- a-Al2O3–SiO2–P2O5 (37.1 mol% Al2O3, 48.5 mol% SiO2, 14.4 mol% P2O5): r2SCAN (remark: a learned potential made the glass) DC dielectric constant 5.464
- amorphous Hf58Si24La18 oxide: r2SCAN (remark: a learned potential made the glass) DC dielectric constant 16.042
- a-SnO2-In2O3 (molar ratio 73.4:26.6): r2SCAN (remark: a learned potential made the glass) DC dielectric constant 14.325
- a-Nb2O5–SiO2–TiO2 (28.2 mol% Nb2O5, 43.6 mol% SiO2, 28.2 mol% TiO2): r2SCAN (remark: a learned potential made the glass) DC dielectric constant 14.313
- a-Se63Ge25Te12: r2SCAN (remark: a learned potential made the glass) DC dielectric constant 9.747
- a-Si0.92Al0.08O0.14N1.22: r2SCAN (remark: a learned potential made the glass) DC dielectric constant 8.521
- a-HfO2-MgO (molar ratio 88:12): r2SCAN (remark: a learned potential made the glass) DC dielectric constant 18.320
- a-HfO2-Y2O3 (molar ratio 88.3:11.7): r2SCAN (remark: a learned potential made the glass) DC dielectric constant 19.398
- a-Se57Ge29Sb14: r2SCAN (remark: a learned potential made the glass) DC dielectric constant 17.970
- a-HfO2-MgO (molar ratio 86:14): r2SCAN (remark: a learned potential made the glass) DC dielectric constant 18.541
- a-ZnO–Ga2O3–SnO2 (78.5 mol% ZnO, 10.5 mol% Ga2O3, 11 mol% SnO2): r2SCAN (remark: a learned potential made the glass) DC dielectric constant 13.784
- a-SiO2–GeO2–CaO (66 mol% SiO2, 28 mol% GeO2, 6 mol% CaO): r2SCAN (remark: a learned potential made the glass) DC dielectric constant 4.749
- a-B2O3–SiO2–Al2O3 (29.2 mol% B2O3, 54 mol% SiO2, 16.8 mol% Al2O3): r2SCAN (remark: a learned potential made the glass) DC dielectric constant 4.450
- a-N55Si45 (mass density 2.443 g cm⁻³): r2SCAN (remark: a learned potential made the glass) DC dielectric constant 7.375